DFT results

When a surface Hf atom (bonded to 5 O, and to C of the adsorbate; 1.8 Å below the adsorbate-free surface's top heavy atom) beside intact adsorbed CF2 on hydroxylated m-HfO₂(1̄11) with terminal and bridging OH coverages of 2.3 and 2.3 nm⁻² (θ = 0.76 nm⁻²) is calculated with PBEsol ΔSCF on r2SCAN+rVV10 geometries (remark: its lab check passed, but had no case like this; at best metastable, as a reacted form is lower; a bond of the surface opens; less sure for a transition metal in a compound), the EB(Hf 4f7/2) − EB(substrate Hf 4f7/2) is -0.04 eV.